Computed values

LAK run on La7Tl (Fm-3m) finished: D(E) averaged from about 0.2 eV below to about 0.2 eV above E_F = 1.340 states/eV per atom
DFT-LDA run on tetragonal Cd1 N2 Si1 (I-4m2, #119) finished: D(E) averaged from about 0.2 eV below to about 0.2 eV above E_F = 0.128 states/eV per atom